First-principles data

Cu₂MnPt₂ (space group R-3m, #166) | PBEsol+DMFT (remark: not the ground state) | computed band gap: 0.00 eV
Co₂Ge₂Nb (space group I4/mmm, #139) | r2SCAN | computed band gap: 0.00 eV